Calculated properties

Ni3Al2AgCu9 (space group Cm) by EAM (force field) => polycrystalline transverse sound velocity 1.850 km/s, Debye characteristic temperature from elastic data 265.8 K
RuCoNiCu₂Al₅ (space group #38) by SevenNet-l3i5 (machine-learned potential) => polycrystalline transverse sound velocity 2.504 km/s, Debye characteristic temperature from elastic data 361.1 K
vanadium nickel germanide (VNi₆Ge₆) (space group #191) by DFT (PBEsol) => polycrystalline transverse sound velocity 3.053 km/s, Debye characteristic temperature from elastic data 435.3 K
NiPt₃Ag₅ intermetallic (space group #44) by EAM (force field) => polycrystalline transverse sound velocity 1.824 km/s, Debye characteristic temperature from elastic data 246.1 K
Ru₂PN₃ (space group #6) by MACE-MPA-0 (machine-learned potential) => polycrystalline transverse sound velocity 2.168 km/s, Debye characteristic temperature from elastic data 330.0 K
manganese copper germanide (MnCu₅Ge₂) (space group #38) by SevenNet-0 (machine-learned potential) (remark: not the ground state) => polycrystalline transverse sound velocity 1.172 km/s, Debye characteristic temperature from elastic data 169.5 K
Fr3K2AgSbP (space group R3m) by DFT (PBEsol) => polycrystalline transverse sound velocity 1.191 km/s, Debye characteristic temperature from elastic data 117.7 K
hafnium uranium nitride (HfU₃N₄) (space group #221) by DFT (r2SCAN) (remark: doubtful) => polycrystalline transverse sound velocity 2.030 km/s, Debye characteristic temperature from elastic data 284.9 K
ordered LiBSe₁.₅S₀.₅ (space group #5) by MACE-MPA-0 (machine-learned potential) => polycrystalline transverse sound velocity 2.702 km/s, Debye characteristic temperature from elastic data 347.6 K
Mg2Cd2S2TeSe (space group Pm) by DFT (r2SCAN) => polycrystalline transverse sound velocity 1.980 km/s, Debye characteristic temperature from elastic data 220.5 K
MnNi₄Si₅Ge (space group #8) by MACE-MPA-0 (machine-learned potential) => polycrystalline transverse sound velocity 3.040 km/s, Debye characteristic temperature from elastic data 422.9 K
Mg₂Pd₂Ag₃Au₉ intermetallic (space group #5) by EAM (force field) => polycrystalline transverse sound velocity 1.419 km/s, Debye characteristic temperature from elastic data 185.8 K
La4Pt2Pd2AsP3 (space group Imm2) by MACE-MPA-0 (machine-learned potential) => polycrystalline transverse sound velocity 2.095 km/s, Debye characteristic temperature from elastic data 250.8 K
Ca6Cu14MgZn2Ag (space group R3m) by PET-OMAD-S (machine-learned potential) => polycrystalline transverse sound velocity 2.210 km/s, Debye characteristic temperature from elastic data 290.6 K
ordered CuAl₀.₅Ga₀.₅O₂ (space group #44) by SevenNet-l3i5 (machine-learned potential) => polycrystalline transverse sound velocity 3.353 km/s, Debye characteristic temperature from elastic data 506.6 K
Sc8Au6InSn (space group C2/m) by PET-OMAD-S (machine-learned potential) => polycrystalline transverse sound velocity 1.801 km/s, Debye characteristic temperature from elastic data 224.0 K
CdHg4SeTe4 (space group P1) by Stillinger-Weber (force field) => polycrystalline transverse sound velocity 1.458 km/s, Debye characteristic temperature from elastic data 152.6 K
HgPb2Br4 (space group C2/m) by DFT (PBEsol) => polycrystalline transverse sound velocity 0.878 km/s, Debye characteristic temperature from elastic data 87.95 K
Mn2Fe3Ge3 (space group R-3m) by rVV10 (remark: doubtful) => polycrystalline transverse sound velocity 3.431 km/s, Debye characteristic temperature from elastic data 497.1 K
Cu2ZnSiSSe3 (space group Cm) by DFT (PBEsol) => polycrystalline transverse sound velocity 2.495 km/s, Debye characteristic temperature from elastic data 307.1 K
ordered SrNi₂Mg₀.₅Zn₂.₅ (space group #65) by PET-OMat-S (machine-learned potential) => polycrystalline transverse sound velocity 2.376 km/s, Debye characteristic temperature from elastic data 304.4 K
Pd₃TeSe₃ (space group #8) by DFT (PBEsol) => polycrystalline transverse sound velocity 1.756 km/s, Debye characteristic temperature from elastic data 217.3 K
Ir3SeSTe4 (space group Cm) by SevenNet-l3i5 (machine-learned potential) => polycrystalline transverse sound velocity 1.522 km/s, Debye characteristic temperature from elastic data 180.0 K
Ba3SrPo4 (space group Pm-3m) by DFT (r2SCAN) => polycrystalline transverse sound velocity 1.656 km/s, Debye characteristic temperature from elastic data 153.8 K